We ran ωB97X-D3(BJ) on the gas-phase ligand exchange MoO2(acac)2 + SiH3N(CH3)2 → MoO2(N(CH3)2)(acac) + SiH3OC(CH3)(CHC(CH3)(O)) (acac: acetylacetonate) and found that its Mo-O distance (reacting bond in the first reactant) is 2.00 Å, its Mo-O Mayer bond order (reacting bond in the first reactant) is 0.95, its Hirshfeld charge on the Mo in the first reactant is 0.93 e, its Si-N distance (reacting bond in the second reactant) is 1.72 Å, its Si-N Mayer bond order (reacting bond in the second reactant) is 1.11 and its Hirshfeld charge on the Si in the second reactant is 0.34 e.